Sr2CoO2Cl2 in I4/mmm, Al substituting for Co, 1 in 5 | HSE06 | spin polarisation near the Fermi level: -100 % | net spin moment of the cell: 11 μB | largest spin moment on one atom: 2.455 μB
Ti3CoS6 in R-3, point defect V_Ti^0 (site 1 of 2), 30-site supercell | r2SCAN+rVV10 (remark: doubtful) | spin polarisation near the Fermi level: 2.40 % | net spin moment of the cell: 2.069 μB
(100) MnAuZn2 surface in I-4m2, 4.0 Å thick | PBEsol (remark: doubtful) | spin polarisation near the Fermi level: -37.48 %
Sc3Ir2CoSn3 in P-62m, neutral Sn-on-Ir antisite, 27-atom cell | HSE12s | spin polarisation near the Fermi level: -9.56 % | net spin moment of the cell: 2.529 μB | largest spin moment on one atom: 1.646 μB